Computed values

Compound, Space group, Functional, Result
monoclinic In3Ca4Ge4, "C2/m, no. 12", r²SCAN, reflectance (λ = 450 nm) 56 %; reflectance (λ = 550 nm) 53 %; reflectance (λ = 633 nm) 52 %; reflectance (λ = 650 nm) 53 %
tetragonal MgCa2PN, "P4/mmm, no. 123", r²SCAN, mean Ca Bader volume 13.1 Å³; mean Mg Bader volume 6.9 Å³; mean P Bader volume 40.3 Å³; mean N Bader volume 19.7 Å³